Q: What does r2SCAN+rVV10 give for ZnEt2 adsorbed on bare zinc-blende ZnS(110) (coverage 0.82 per nm², intact)?
A: The shortest bond from adsorbate Zn to surface Zn is 2.78 Å and the largest change in Zn-C bond length on adsorption is 0.062 Å.